TiO2 (101) [I4_1/amd] grown on Ba3SiO5 (110); r2SCAN+rVV10 with HSE06 band edges; VBO (TiO2 relative to Ba3SiO5) -0.900 eV; CBO (TiO2 relative to Ba3SiO5) -2.25 eV
InP (111)B grown on TlBiS2 (0001); r2SCAN+rVV10 with HSE06 band edges; VBO (InP relative to TlBiS2) 0.214 eV; CBO (InP relative to TlBiS2) 1.20 eV
CaF2 (110) grown on GdTaO4 (010), fit 2; r2SCAN+rVV10 with HSE06 band edges (remark: 4f levels left out); VBO (CaF2 relative to GdTaO4) -1.54 eV; CBO (CaF2 relative to GdTaO4) 2.35 eV
F-43m ZnSe(110) on P-3m1 Ba3MgNb2O9(11-20); r2SCAN+rVV10 with HSE06 band edges; VBO (ZnSe relative to Ba3MgNb2O9) 2.27 eV; CBO (ZnSe relative to Ba3MgNb2O9) 0.354 eV
P63mc PbI2(0001) [4H polytype] on P63/mmc WS2(0001); r2SCAN+rVV10 with HSE06 band edges; VBO (PbI2 relative to WS2) -1.08 eV; CBO (PbI2 relative to WS2) -0.387 eV
RuSb2 (110) grown on GaP (110); r2SCAN+rVV10 with HSE06 band edges; VBO (RuSb2 relative to GaP) 0.298 eV; CBO (RuSb2 relative to GaP) -1.39 eV
MgF2 (110) grown on ScVO4 (100); r2SCAN+rVV10 with HSE06 band edges; VBO (MgF2 relative to ScVO4) -2.37 eV; CBO (MgF2 relative to ScVO4) 3.12 eV
LiI (100) grown on InAs (100); r2SCAN+rVV10 with HSE06 band edges; VBO (LiI relative to InAs) -1.70 eV; CBO (LiI relative to InAs) 2.97 eV